Computed values

MgV2O6 (magnesium metavanadate) (C2/m), neutral oxygen-site vacancy (v_O) (2-fold site), 27 atoms per supercell by LDA => net spin magnetization integrated over the cell 2 μB, maximum local spin moment 1.859 μB
ZrTiSi2O8 (Pm), N substituting for O (site 5 of 6), 6.25% N by LDA => net spin magnetization integrated over the cell 1 μB, maximum local spin moment 0.492 μB
CsRbSnCl6 (cesium rubidium tin chloride) (F-43m), neutral rubidium-site vacancy (V_Rb), 36 atoms per supercell by PBEsol => net spin magnetization integrated over the cell 0.991 μB, maximum local spin moment 0.034 μB
Hf2ZrMoO8 (Amm2), neutral O vacancy (site 4 of 6), 24-atom cell by PBE0@PBE (remark: doubtful) => net spin magnetization integrated over the cell 1.997 μB, maximum local spin moment 2.203 μB
Bi2InSbTe6, neutral bismuth-site vacancy (V_Bi) (site 2 of 2) in a sheet, 20 atoms per supercell by PBEsol (remark: doubtful: the moment doesn't fit the electron count, so bands are partly filled on this k-mesh) => net spin magnetization integrated over the cell 0.886 μB, maximum local spin moment 0.106 μB
LaZnPO (P4/nmm), Al substituting for Zn, under -2.4% of biaxial strain in the (001) plane (on the ordered crystal's own axes), 1 in 8 by PW91 (remark: doubtful) => net spin magnetization integrated over the cell 0.006 μB, maximum local spin moment 0.001 μB
KLiTe (potassium lithium telluride) (P4/nmm), neutral lithium on the tellurium site (Li_Te), biaxially strained by +1.5% in the (001) plane, cell of 24 atoms by PBEsol => net spin magnetization integrated over the cell 1 μB, maximum local spin moment 0.041 μB
H2MnO2 (C2/m), neutral H vacancy, 30-atom cell by rev-vdW-DF2 => net spin magnetization integrated over the cell 1 μB, maximum local spin moment 4.471 μB
H4NF (P63mc), neutral F vacancy, 36-atom cell by PBE => net spin magnetization integrated over the cell 0.958 μB, maximum local spin moment 0.037 μB
WMo3S8 (tungsten molybdenum sulfide) (Pmm2), neutral molybdenum-site vacancy (V_Mo) (site 1 of 3), 24 atoms per supercell by r2SCAN+D3(BJ)-ATM (remark: doubtful: the moment doesn't fit the electron count, so bands are partly filled on this k-mesh) => net spin magnetization integrated over the cell 2.674 μB, maximum local spin moment 0.216 μB
Zn2PI, S substituting for P in a sheet, 1 in 9 by PBE => net spin magnetization integrated over the cell 1 μB, maximum local spin moment 0.263 μB
PbSi2N4 (I-42d), lead-site indium (In_Pb), sublattice concentration 1/4 by PBE => net spin magnetization integrated over the cell 1 μB, maximum local spin moment 0.060 μB
HfGeZrTiO8 (Pm), oxygen-site nitrogen (N_O) (next to 1 Hf and 2 Ti), 6.25% N-doped by PBEsol => net spin magnetization integrated over the cell 1 μB
Bi2Sb2Se3Te3, tellurium-site bromine (Br_Te) (site 2 of 3) in a sheet, sublattice concentration 1/6 by PBE (remark: doubtful) => net spin magnetization integrated over the cell 0.330 μB, maximum local spin moment 0.069 μB
wurtzite aluminum nitride (P6_3mc), aluminum-site germanium (Ge_Al), -0.5% (0001) epitaxial strain, dopant fraction 1/18 by LDA (remark: doubtful) => net spin magnetization integrated over the cell 0.482 μB, maximum local spin moment 0.082 μB
NaAlSTe (Pmm2), As substituting for Te, 1 in 8 by r2SCAN => net spin magnetization integrated over the cell 1 μB, maximum local spin moment 0.306 μB